With r2SCAN meta-GGA, we obtain for TaY3O7 [No. 20] a ΔHf of -3.71 eV/atom.